Calculated properties

Within PBEsol, an O-enriched TiN(001)/a-ZrO<sub>2</sub>/TiN(001) stack (+5.2 O/nm²) (remark: one small model of the interface) is found to have a Bader electrons gained by the electrode per unit interface area of -5.18 per nm².
an isolated pair of neutral Cs and Au atoms (lowest electronic state found, head-on collision, by centre-of-mass energy) was studied in scalar-relativistic r²SCAN (remark: not checked against measurements), where its minimum interatomic separation R<sub>min</sub> in a collision at 1000 eV equals 0.780 Å and its minimum interatomic separation R<sub>min</sub> in a collision at 3000 eV equals 0.573 Å.
Within transition-state theory on rev-vdW-DF2//r²SCAN+rVV10, the reaction [C4H12NSi]* + Ru(PhEt)(Et-chd) → [C4H12NSi]Ru(PhEt)* + Et-chd (Ru(PhEt)(Et-chd) = (1-ethyl-1,4-cyclohexadiene)(ethylbenzene)ruthenium) at a full inhibitor layer of bis(dimethylamino)dimethylsilane (bound by SiMe2(NMe2)2 + H* → SiC4H12N* + C2H7N; 0.7 per nm²) on methylated amorphous SiO<sub>2</sub> with 2.8 Si-CH<sub>3</sub>/nm² and 1.4 OH/nm² (model of SiOCH) (10 Pa gas pressure, 1.45 nm² cell) (remark: not checked against measurements; from a constrained structure, not a true saddle; one patch of a glass that a learned potential made; other bonds change too; the slab may have a lower form; with estimated vibrations) is found to have a common logarithm of the net per-site reaction rate in s⁻¹ at 150 °C, competition from other reactions ignored of -29.8, a common logarithm of the net per-site reaction rate in s⁻¹ at 250 °C, competition from other reactions ignored of -24.6 and a common logarithm of the net per-site reaction rate in s⁻¹ at 350 °C, competition from other reactions ignored of -21.1.
Within ωB97X-D3(BJ), gaseous Ga(NCO)⁺ (doublet, cation of: (isocyanato)gallium) is found to have a harmonic frequency ω_1 (of 6 modes, lowest first) of 135 1/cm, a harmonic frequency ω_2 (of 6 modes, lowest first) of 482 1/cm, a harmonic frequency ω_3 (of 6 modes, lowest first) of 616 1/cm, a harmonic frequency ω_4 (of 6 modes, lowest first) of 653 1/cm, a harmonic frequency ω_5 (of 6 modes, lowest first) of 1385 1/cm and a harmonic frequency ω_6 (of 6 modes, lowest first) of 2320 1/cm.
the gas-phase dissociative ionization e⁻ + GaMe(NH2) → GaMe⁺ + NH2 + 2 e⁻ was studied in B2GP-PLYP-D3(BJ)//ωB97X-D3(BJ) (remark: not checked against measurements), where its thermochemical reaction threshold ΔE(0 K) equals 9.89 eV.
Within B3LYP-D4/C-PCM with 12 explicit outer waters, [Ru(C<sub>6</sub>H<sub>5</sub>O<sub>3</sub>)(H<sub>2</sub>O)<sub>4</sub>]²⁺ in aqueous solution (octahedral, doublet, ligand bound by 1 carbonyl O and 1 phenolic O; ligand, in any protonation state: maltolate) is found to have a mean bond length from Ru to the ligand's phenolic O of 1.984 Å, a mean bond length from Ru to the ligand's carbonyl O of 2.060 Å, a mean bond length ⟨Ru–O<sub>w</sub>⟩ of 2.075 Å, a number of solute–H···OH₂ hydrogen bonds to the outer waters of 8 and a number of hydrogen bonds accepted from outer-sphere water molecules of 4.
Within transition-state theory on r²SCAN+rVV10 (no better than guessing on published processes), the initial uptake of HfCl4 after the inhibitor butylphosphonic acid (100 Pa; a layer with a one-molecule gap in each cell wherever it stays) on clean Cu(111) surface versus an a-Al<sub>2</sub>O<sub>3</sub> surface with 7.2 OH groups per nm² (precursor pressure at the surface 10 Pa) (remark: this method missed its lab check on sticking probabilities; first steps on ideal surfaces, not a film's selectivity; one patch of a glass that a learned potential made; the slab has a lower form; this approach missed its lab check on selectivity; uptake on Cu(111) is rough) is found to have a log10(R_Cu(111)/R_Al<sub>2</sub>O<sub>3</sub>) for uptake at 150 °C of -7.7.
Within HSE06-D3(BJ)//r²SCAN+rVV10, the etch step (*N)SiF3 + *Si-F → *N-*Si + SiF4(g), where the two that stay were already bonded before the step (SiF4 leaving, with a neighbour's F; once the site has reacted with 2 HF) on β-Si<sub>3</sub>N<sub>4</sub>(0001) with F and NH coverages of 6.0 and 6.0 nm⁻², respectively (1.50 nm^2 surface supercell) (remark: r2SCAN+rVV10 missed its lab check on barriers; a higher saddle may lie on the way; the saddle covers only part of the step) is found to have an activation barrier of 2.77 eV and an effective barrier including desorption, defined as the largest rise from any state to a later state of 3.13 eV.
Ru ad-cluster of 6 atoms on Ru(0001) (unreacted with the surface) was studied in PBEsol (remark: the same calculation in r2SCAN+rVV10 missed its lab check), where its energy of the heaped or upright form less the flat-lying form equals 1.58 eV.
Within HSE06, C substituting for Al in wurtzite AlN (P6<sub>3</sub>mc) (charge 0, spin 1/2, about Cs symmetry, nucleus: Al with 4 N at 1.87 to 1.94 Å, 2.76 Å from the atom with the most spin, mean of 2 alike) (remark: the isotropic part lacks core polarization) is found to have an a<sub>iso</sub>(²⁷Al) of 16.4 MHz and a ²⁷Al anisotropic hyperfine constant b (A∥ = a + 2b) of 1.56 MHz.
Within B2GP-PLYP-D3(BJ)//ωB97X-D3(BJ), the gas-phase dissociative electron attachment e⁻ + SiMe3(NC4H8) → SiMe3⁻ + NC4H8 (ligand: pyrrolidino) (remark: not checked against measurements) is found to have a thermochemical reaction threshold ΔE(0 K) of 3.27 eV.
Vacancy-assisted Al migration in NbC (Fm-3m) (Nb-site substitutional–vacancy pair, vacancy also on the Nb site) was studied in RPBE on r²SCAN geometries (remark: not checked against measurements; the ideal crystal is unstable in this method; activation energies built on it missed their lab check), where its E<sub>m</sub> (3D) equals 4.41 eV and its maximum saddle-point energy of the dopant-moving jumps, with the lowest dopant–vacancy pair as zero equals 1.94 eV.
the reaction NH3* + O* → NH2* + OH* on Si-terminated MnP-type RhSi(011) (axes b < a < c) was studied in r²SCAN+rVV10//rev-vdW-DF2 (remark: the same calculation in rev-vdW-DF2 missed its lab check; a lower minimum lies just before the saddle; the top lies below the separated reactants or products), where its activation energy relative to the separately adsorbed reactants equals -0.56 eV.
the symmetric tilt grain boundary (114)[1-10] of C11b-type WSi<sub>2</sub> was studied in PBEsol+SOC + Landauer transport (remark: the same calculation in r2SCAN missed its lab check on pure metals' clean boundaries; sensitive to the cell, as the crystal has few channels), where its RA product equals 6.21 fΩ m², its R̄ equals 50.2 % and its G/A (Landauer) equals 0.08091 ×10¹⁵ S/m².
B substituting for Si at the coincidence interface of tetragonal WSi2(110) with N-terminated TiN(111) (substituting on the most compressed Si site, one solute atom per 0.71 nm², matched at 4:9 surface cells, rotated by 0.2°, TiN strained by 1.2% and 0.4%) was studied in r2SCAN (remark: not checked against measurements; an idealized interface, with no sites tried inside the TiN), where its solute binding energy relative to a substitutional site in bulk WSi<sub>2</sub>, negative if bound equals 0.25 eV.
a parallel bilayer of SnS2 on GaS midway between AbbA BcA and AbbA CaB stacking (bottom-up stacking notation, uppercase anions, strained into a commensurate 1×1 cell) was studied in rev-vdW-DF2 (remark: not checked against measurements; sensitive to the choice of valence shells), where its total-energy difference E<sub>tot</sub> − E<sub>tot</sub>(AbbA BcA) equals 15.60 meV per unit cell and its interlayer gap Δz between the interfacial atomic planes equals 3.176 Å.